In3BiS2SeTe3 (space group Imm2, #44) was studied in DFT (r2SCAN) (remark: doubtful: the cell and its end members may not have kept one structure), where its mixing energy relative to In4S2SeTe3 and Bi4S2SeTe3 in the Imm2 structure equals 2.818 meV atom⁻¹.